[BEEF-vdW on rescaled rev-vdW-DF2 geometries] I_Si defect 2.6 Å beneath the Si/Ti-terminated (0001) surface of Ti₅Si₃ (remark: the same calculation in rev-vdW-DF2 missed its lab check on pure metals; reference state: run without spin, though it may be magnetic): energy of segregation from the corresponding site 5.1 Å deep to this site (negative if favorable) = -0.06 eV
[RPBE on rescaled r2SCAN geometries] AlOs (space group Pm3̄m), freestanding 0.8-nm-diameter nanowire oriented along the [110] direction, 16 atoms/cell, cell formula Al₈Os₈ (remark: this method missed its lab check on elements' work functions; partly reconstructed from the ideal cut): work function Φ = 4.21 eV
[LDA] TiO₂:Be,W (rutile, 1 Be_Ti + 1 W_Ti in 16 f.u.), lowest-energy ordering found, stress-free lattice, symmetry P1, ideal rutile axes chosen so that a ≤ b, single domain, mechanically clamped response at 0 K (remark: the same calculation in r2SCAN+rVV10 missed its lab check; the rutile cell is partly reconstructed; the rutile cell can't hold a distortion that may lower it; the cell is polar, so this may be a frozen ferroelectric's response; undoped rutile TiO2 comes out much too soft): smallest principal static dielectric constant εs,min = 84.3, middle eigenvalue of ε_static = 104, largest eigenvalue of the static dielectric tensor = 143
[r2SCAN+rVV10] β-Si₃N₄(0001) functionalized with NH₂ at 6.0/nm² and NH at 6.0/nm², band of the antisymmetric N-H stretch of NH2 bonded to Si (one mode per cell) at the reacting site after the step Ru(chd)(CO)3 → Ru(chd)(CO)2* + CO (chd = 1,3-cyclohexadiene), 1.5 nm² per periodic cell (remark: the product may have lower forms): ⟨d⟩ of the stretching bonds = 1.013 angstrom, Cartesian harmonic force constant k coupling the two atoms along their bond = 41.2 eV/Å²
[r2SCAN on HSE06 geometries] monoclinic HfO2 (space group P21/c), Zr on Hf's site next to interstitial O, charge +1, spin 1/2, about C1 symmetry, nucleus: Zr with 8 O at 2.10 to 2.29 Å, part of the defect, 2.18 Å from the atom with the most spin (remark: this charge is never the stable one): atomic spin population (Voronoi partitioning) = -0.013 electrons
[r²SCAN] N₆Ta₅ (space group P6₃/mcm), interstitial Si diffusion: Bader atomic charge of silicon in the transition-state configuration = 2.20 e, magnetic moment of Si at the transition state = 0 μB, transition-state relaxation volume = 14.3 Å3, d_min(Si-N) at the TS = 1.76 angstrom
[ωB97X-D3(BJ)] the reactant complex of the gas-phase oxidative addition IrCp + HI → IrHCpI, triplet: distance between the I and H atoms whose bond is broken in the reaction = 1.62 angstrom, Mayer bond order of the I–H bond broken in the reaction = 0.93, r(Ir–I) for the bond made in the reaction = 2.54 angstrom, Mayer bond order of the Ir–I bond formed in the reaction = 0.73, r(Ir–H) for the bond made in the reaction = 3.39 angstrom, Mayer bond order of the Ir–H bond formed in the reaction = 0.03
[r²SCAN] amorphous In-Zn oxide (In:Zn = 2:1), O atom (bonded to 1 In and 2 Zn; 1.99 Å from the defect) at interstitial H (charge +1; as a hydroxyl; nearest metals Zn at 2.4 Å, Zn at 2.6 Å, In at 2.7 Å, In at 2.9 Å and In at 2.9 Å) (remark: such values missed their lab check; a learned potential made the glass): NQCC C_Q for ¹⁷O = -4.83 MHz, EFG asymmetry parameter η = 0.66
[binary-encounter-Bethe (BEB) theory on G0W0 levels//ωB97X-D3(BJ)] gaseous Ge(SiMe3)Cl3, name: trichloro(trimethylsilyl)germane (remark: not checked against measurements): k_ion (Maxwellian electrons, kBT = 2 eV) = 5e-16 m³/s, k_ion (Maxwellian electrons, kBT = 3 eV) = 4.8e-15 m³/s, k_ion (Maxwellian electrons, kBT = 5 eV) = 3.5e-14 m³/s, k_ion (Maxwellian electrons, kBT = 10 eV) = 1.9e-13 m³/s
[PBEsol on HSE06 geometries] C (space group Fd-3m), Ge on C's site next to Mg on C's site, charge -1, spin 1/2, about Cs symmetry, nucleus: C with 2 C at 1.44 Å, 1 Mg at 1.81 Å and 1 Ge at 2.01 Å, with the most spin: carbon-13 contact hyperfine coupling = 107 MHz, anisotropic ¹³C HFC A_aniso (A∥ = A_iso + 2A_aniso) = 41.6 MHz, atomic spin population (Voronoi partitioning) = 0.356 electrons
[rev-vdW-DF2] (CH₃)₂NNH₂ on the (111) surface of iridium precovered with 7.8 chlorine atoms per nm², slab cell with a surface area of 1.03 nm² (remark: the search may have missed a lower arrangement of the layer): smallest bond length between N of the adsorbate and Ir of the surface = 2.10 angstrom, C–N bond length in the adsorbate = 1.49 angstrom, r(N–N) within the adsorbate = 1.48 angstrom
[DD-r2SCAN] cubic indium sesquioxide, Ga replacing In neighboring Si replacing In, ground-state structure at each charge state q (remark: not checked against measurements): relaxation volume of the defect with charge +1, electron chemical potential at the VBM = -16.7 Å3, trace of the relaxation volume tensor for q = +1, EF at the CBM = -11.0 Å3, lowest (most negative or least positive) strain derivative of the formation energy among defect orientations, (001) biaxial tension, charge state +1, Fermi level at the valence band maximum = 113 meV/%, (dE_f/dε_∥)_max over orientations, (001) biaxial strain, tension positive, q = +1, EF = E_VBM = 245 meV/%, strain derivative of the defect formation energy for uniaxial stress along [110] (tensile strain positive), charge state +1, EF at the VBM, minimum over defect orientations = -33 meV/%, maximum strain derivative of the defect formation energy over orientations, uniaxial tension along [110], charge state +1, Fermi level at the VBM = 111 meV/%